r2SCAN meta-GGA run on Ir_i in amorphous TiSi2O6, charge +1, mean over cells (remark: a learned potential made the glass) finished: Bader net charge qB of Ir at the initial site of the migration path = 0.68 e, net magnetic moment (spin) before the hop = 0.0 μ_B, distance from Ir to its nearest atom at the start of migration = 1.99 Å, lattice strain energy of the amorphous network before the migration jump = 2.08 eV